Computed values

Calculations on the V(O)–Y(La) complex in hexagonal La2O3 (charge +1, spin 1/2, on the O site with 6 La at a mean 2.73 Å, about Cs symmetry, nucleus: La with 7 O at 2.35 to 2.75 Å, 3.82 Å from the atom with the most spin) with HSE (remark: the isotropic part lacks core polarization) yield a smallest-magnitude principal value of the HFC tensor A(¹³⁹La) of 10.4 MHz, a principal ¹³⁹La hyperfine coupling of second-largest magnitude of 10.5 MHz and a largest-magnitude principal value of the ¹³⁹La hyperfine tensor of 10.9 MHz.